crystal & symmetry & system & method & remark & surface energy [J/m²] \\
\hline
GaHf2TaO8 & I-42m & (001) surface & DFT-PBEsol & - & 1.13 \\
AuSiAs & R3m & (11-20) surface & DFT-r2SCAN & - & 0.71 \\
Au2SbAsTe2 (111) & Cc, no. 9 & - & r²SCAN+rVV10 & - & 0.51 \\
La3CuAs2Te2 (120) & Fdd2, no. 43 & - & DFT-r2SCAN & may be polar & 0.82 \\
Fe4GaAl3 & Pmmm & (112) surface & DFT-r2SCAN & - & 1.54 \\
Hf5Si3B (10-12) & P63/mcm, no. 193 & - & DFT-PBEsol & - & 2.28 \\
NaAlCr4O8 (100) & F-43m, no. 216 & - & r²SCAN+U & - & 1.14 \\
ZnGaNOF6 (011) & Pnma, no. 62 & - & r²SCAN+rVV10 & perhaps lowered by a distortion & 0.50 \\
ZnSc8Ti9N18 & C2/m & (13-2) surface & DFT-r2SCAN & - & 1.38 \\
Mn3FeGe2 & Ibam & (010) surface & DFT-r2SCAN & - & 0.98 \\
FeNiSi2 (10-1) & P21, no. 4 & - & DFT-r2SCAN & - & 1.80 \\
Li2TlAl & F-43m & (331) surface & DFT-r2SCAN & - & 0.60 \\